Simulation summary

At the HSE06 hybrid DFT level, the complex formed by a fluorine atom occupying an oxygen lattice site and a carbon atom occupying an oxygen lattice site in α-Al2O3 (charge +1, spin 1, about C1 symmetry, nucleus: Al with 4 O at 1.80 to 1.91 Å, 1 F at 1.97 Å and 1 C at 2.09 Å, 2.09 Å from the atom with the most spin) (remark: the ground state is unsure; the isotropic part lacks core polarization) shows a ²⁷Al isotropic hyperfine coupling constant of 44.4 MHz and an axial part b of the aluminum-27 hyperfine interaction (A∥ = A_iso + 2b) of 7.31 MHz.

According to r2SCAN on HSE06 geometries, the complex formed by the nitrogen vacancy and a magnesium atom occupying an aluminum lattice site in wurtzite AlN (charge -1, spin 1/2, about Cs symmetry, nucleus: Al with 3 N at 1.90 to 1.94 Å, 3.12 Å from the atom with the most spin, mean of 2 alike) (remark: the isotropic part lacks core polarization) has a ²⁷Al isotropic hyperfine coupling constant of 84.6 MHz and an axial part b of the aluminum-27 hyperfine interaction (A∥ = A_iso + 2b) of 12.2 MHz.